Formula & Symmetry & Method & Remark & Result \\
\hline
Ti$_{2}$NbGa & Cmcm & r2SCAN & - & ε$_{2}$^inter(0.5 eV) 96; ε$_{2}$^inter(0.75 eV) 66; ε$_{2}$^inter(1 eV) 39; ε$_{2}$^inter(1.25 eV) 29; ε$_{2}$^inter(1.5 eV) 27; ε$_{2}$^inter(2 eV) 23 \\
La$_{2}$Rh$_{3}$Ir$_{3}$B$_{4}$ & P2/m & r2SCAN & - & DOS at E$_{F}$ 0.41 per eV per atom \\
YCu$_{6}$O$_{8}$Cl & Fm$\bar{3}$m & r2SCAN & - & n(Y 4d) per atom summed over filled states 1.1; centroid of the occupied Y 4d PDOS (E$_{F}$ = 0) -4.53 eV; n(Cu 3d) per atom summed over filled states 9.2; centroid of the occupied Cu 3d PDOS (E$_{F}$ = 0) -2.99 eV; n(Cl 3p) per atom summed over filled states 5.7; centroid of the occupied Cl 3p PDOS (E$_{F}$ = 0) -2.41 eV \\
Y$_{2}$AgZn$_{7}$ & P$\bar{4}$m2 & r2SCAN & - & real part of the relative permittivity at 633 nm -11; imaginary relative permittivity (2nk) at 633 nm 8.3 \\
Rb$_{3}$PuF$_{7}$ & Cm & HSE06 & - & theoretical energy band gap 4.17 eV \\
ordered Ba$_{0.5}$Sr$_{0.5}$IrSi & P4mm & r2SCAN+rVV10 & metallic, and in good metals electrons carry most of the heat & Pugh's ratio B/G 1.30; speed of longitudinal sound waves 3.40 km/s; shear sound velocity 2.10 km/s; mean sound speed 2.31 km/s; characteristic Debye temperature Θ 233 K; κ$_{ph}$,min 0.48 W m-1 K-1 \\
Ti$_{2}$Co$_{2}$Zn & P4/mbm & r2SCAN & - & EFG V$_{zz}$ (Ti) 3.62 ×10²¹ V/m²; Ti-site field-gradient asymmetry parameter 0.19; Ti quadrupolar coupling magnitude 21.6 MHz; highest pure quadrupole resonance frequency of titanium 4.62 MHz; EFG V$_{zz}$ (Co) 3.86 ×10²¹ V/m²; Co-site field-gradient asymmetry parameter 0.07 \\
Rb$_{3}$Pa$_{2}$H$_{2}$O$_{5}$ & I4/mmm & r2SCAN & - & magnetization M 0.08 μB/atom \\
Ca2AuSb & Fm-3m & HSE06 & - & theoretical E$_{g}$^dir 0.36 eV; theoretical E$_{g}$ (with SOC) 0.08 eV; theoretical minimum vertical band gap in the presence of SOC 0.08 eV \\
AgAl5Te8 & C2 & r2SCAN+rVV10 & - & theoretical energy band gap 1.20 eV \\
AgCdCl$_{4}$ & P2$_{1}$/c & r2SCAN+rVV10 & - & effective electron mass at 21° to the a* axis 7.0 m₀; electron effective mass along the b axis 14 m₀; electron effective mass at 2° from [10$\bar{1}$] 19 m₀ \\
InTiSbO6 & P-31c & r2SCAN & - & Ti quadrupolar coupling magnitude 13.1 MHz; highest pure quadrupole resonance frequency of titanium 2.80 MHz; EFG V$_{zz}$ (Sb) 3.48 ×10²¹ V/m²; Sb-site field-gradient asymmetry parameter 0.00; Sb quadrupolar coupling magnitude 45.7 MHz; highest pure quadrupole resonance frequency of antimony 13.7 MHz \\
Tl$_{3}$Mg$_{2}$SbS$_{6}$ & C2/m & r2SCAN & - & energy spacing of the two uppermost valence bands 0.84 eV \\
PbLu2Te4 & P2/m & HSE06 & - & theoretical energy band gap 1.68 eV \\
VFe$_{5}$Ni$_{6}$ & C2/m & r2SCAN & - & EFG V$_{zz}$ (V) -0.60 ×10²¹ V/m²; V-site field-gradient asymmetry parameter 0.13; V quadrupolar coupling magnitude 0.749 MHz; highest pure quadrupole resonance frequency of vanadium 0.160 MHz \\
Sr$_{4}$BiO(PO$_{4}$)$_{3}$ & P2$_{1}$/m & r2SCAN & - & mean Sr Bader volume 16.6 Å3; mean Bi Bader volume 19.0 Å3; mean P Bader volume 2.8 Å3; mean O Bader volume 15.7 Å3 \\
ordered LaIr$_{2}$Sn$_{0.5}$Ge$_{1.5}$ & P$\bar{4}$m2 & r2SCAN & - & real part of the relative permittivity at 633 nm 1.3; imaginary relative permittivity (2nk) at 633 nm 16 \\
ordered Zr$_{0.5}$Ti$_{0.5}$Pt$_{3}$ & P4/mmm & r2SCAN & - & ΔE$_{f}$ -1.01 eV atom⁻¹ \\
Tl$_{2}$MnSiS$_{4}$ & C2/c & r2SCAN+rVV10 & - & ΔE$_{f}$ -0.77 eV atom⁻¹ \\
YAu$_{2}$Al$_{4}$Si & P4/nmm & r2SCAN & - & D(E$_{F}$) with spin-orbit interaction 0.17 per eV per atom \\
LiIn(IO$_{3}$)$_{4}$ & P$\bar{1}$ & r2SCAN+rVV10 & - & elastic tensor component C$_{45}$ 1.4 GPa; elastic tensor component C$_{46}$ 0.4 GPa; elastic tensor component C$_{56}$ 10.4 GPa \\
MnP-type FeAs & - & r2SCAN & - & spectral position of the reflectivity minimum 400 nm; reflectance at the dip 48 % \\
La2IrGa3 & Fmmm & r2SCAN & - & ρ × λ (worst axis) 35.9 ×10⁻¹⁶ Ω m² \\
Sr$_{2}$CoMnO$_{6}$ & I4/mmm & r2SCAN+U & - & mean atoms-in-molecules (AIM) charge on Sr 1.63 e; mean atoms-in-molecules (AIM) charge on Co 1.77 e; mean atoms-in-molecules (AIM) charge on Mn 1.98 e; mean atoms-in-molecules (AIM) charge on O -1.17 e \\